Calculated properties

HSEsol predicts that Ru2Cu3 (R-3m) has an electronic density of states near the Fermi level (within about 0.2 eV) of 0.563 states/eV per atom.
rev-vdW-DF2 predicts that MnTe5F (P-1) has an electronic density of states near the Fermi level (within about 0.2 eV) of 0.295 states/eV per atom, a spin polarization near EF of 57.65 % and a highest spin moment of any atom of 3.994 μ_B.
LDA (VWN) predicts that In2AlAs2Sb (P-3m1) has an electronic density of states near the Fermi level (within about 0.2 eV) of 0.481 states/eV per atom.
PBEsol predicts that NbAu (P4/mmm) (-1% biaxial strain parallel to (001)) has an electronic density of states near the Fermi level (within about 0.2 eV) of 0.868 states/eV per atom, an avg. Fermi velocity vF of 5.451 10⁵ m/s and a mean in-plane stress σ∥ (positive = tensile) of -1.893 GPa.